Calculated properties

* cubic Ba₃Ta₄O₁₂ (Im3̄m): r2SCAN, harmonic lowest optical phonon at Γ (negative if imaginary) by r2SCAN 90 cm⁻¹, highest phonon at Γ without the LO shift by r2SCAN 733 cm⁻¹, lowest phonon among the waves that double the cell (negative if imaginary) by r2SCAN 79 cm⁻¹, most imaginary phonon (negative, or 0 if there is none) by r2SCAN 0 cm⁻¹, top of the phonon spectrum by r2SCAN 803 cm⁻¹, mean phonon frequency by r2SCAN 320 cm⁻¹
* orthorhombic SrPdGa₂ (Cmcm): DFT-r2SCAN density 6.36 g/cm³, energy above competing phases 41 meV/atom, cohesive energy 3.56 eV/atom, states at Fermi level 0.45 per eV per atom
* Hf3O3N2 (Cmcm): DFT-r2SCAN energy of formation -2.96 eV per atom
* Nb3Sn (P42/n): DFT-r2SCAN density 8.45 g/cm³, energy above competing phases 228 meV/atom, cohesive energy 5.64 eV/atom, states at Fermi level 0.72 per eV per atom [experiment: Nb3Sn (Cr3Si type, Pm-3n): density 8.95 g/cm³]
* monoclinic CrP₂ (chromium diphosphide) (C2/m): revTPSS energy of formation -0.50 eV per atom
* cubic Li₂MgIr (P4̄3m): DFT-r2SCAN energy of formation -0.15 eV per atom
* triclinic ScTi₉N₉ (P1̄): RPBE adsorption energy of O by RPBE -2.22 eV
* rhombohedral AgHg₄Se₅ (R3m): DFT-r2SCAN volume 28.7 Å³ per atom
* rhombohedral CrGeTe₃ (CGT) (R3̄): DFT-r2SCAN barrier to sliding 0.81 meV/Å², barrier to sliding, at the harder gap if there are two 0.81 meV/Å²
* triclinic Sc₅S₇ (P1̄): DFT-r2SCAN shear modulus 48 GPa, Young's modulus 118 GPa
* Ti₃GaC₂ MAX phase, (101̄0) face: DFT-PBEsol surface energy 2.24 J/m²
* CaBeO2 (I-42d): DFT-HSE06 volume 10.1 Å³ per atom
* tetragonal Ho₂SnTe (I4₁/amd): DFT-HSE06 density 8.19 g/cm³, energy above competing phases -7 meV/atom
* rhombohedral Mg₂P₂Se₆ (R3̄): G0W0 with spin-orbit coupling calculated band gap 3.60 eV
* linnaeite (cobalt(II,III) sulfide): DFT-r2SCAN density 4.81 g/cm³, cohesive energy 4.25 eV/atom [experiment: density 4.8772 g/cm³ (linnaeite, spinel type, 298 K, X-ray diffraction)]
* CeTh2O6 (Immm): DFT-HSE06 calculated least direct gap 3.51 eV
* monoclinic lithium metazirconate, (131) face: r2SCAN+rVV10 surface energy 1.15 J/m²
* orthorhombic ThCo₂Ni₃ (Cmmm): DFT-r2SCAN volume 13.9 Å³ per atom
* tetragonal TcGaSi (P4/nmm): DFT-HSE06 calculated band gap 1.10 eV
* orthorhombic ScCoGe (Pnma), (101) face: RPBE (remark: on (101), with the saddle 0.45 eV below the gas) barrier to splitting gaseous H2O in RPBE 0.00 eV
* orthorhombic Sc₆Rh₂Al (Immm), (011) face: DFT-r2SCAN work function 3.89 eV
* monoclinic MgV₄O₁₀ (P2₁/m): DFT-r2SCAN shear modulus 30 GPa, Young's modulus 79 GPa
* orthorhombic CaIr₂B₂ (Fddd): DFT-r2SCAN density 10.12 g/cm³, energy above competing phases -99 meV/atom, cohesive energy 6.52 eV/atom, states at Fermi level 0.14 per eV per atom
* monoclinic dirubidium molybdate, (100) face: r2SCAN+rVV10 surface energy 0.32 J/m²
* monoclinic Cd₈Sn₈Sb₄As₁₂Br (P2), spin polarization neglected: r2SCAN+rVV10 energy of formation -0.08 eV per atom
* orthorhombic Cd₂ZnTe₂Se (Cmc2₁): r2SCAN+rVV10 volume 30.1 Å³ per atom
* orthorhombic AgMg₂InS₄ (Pmn2₁): r2SCAN+rVV10 net moment 0.00 μB per atom
* rhombohedral Th₂CN (R3̄m): DFT-r2SCAN shear modulus 88 GPa, Young's modulus 226 GPa
* tetragonal Pr₃ScCo₈Sb₈ (P4/mmm): DFT-r2SCAN bulk modulus 102 GPa
* monoclinic Cu₂Al₂TeSe₃ (C2): DFT-HSE06 calculated least direct gap 2.09 eV
* orthorhombic V₃GaN (Cmcm): DFT-PBEsol shear modulus 91 GPa, Young's modulus 238 GPa
* orthorhombic TaSb₃O₇ (C222₁): HSE06 with spin-orbit coupling where it matters, at 300 K density-of-states mass of the electrons in HSE06 0.80 mₑ